First-principles data

Formula; Space group; System; Method; E_ads(H) from HSE06 [eV]
orthorhombic TiTa2Mo(010) surface; Immm, #71; -; the study of adsorption in HSE06 (starting from r²SCAN's structures); -1.158
trigonal Cu3PO4 (copper(I) phosphate); P-3m1, #164; (0001)-oriented surface; the study of adsorption in HSE06 (starting from r²SCAN's structures); 1.12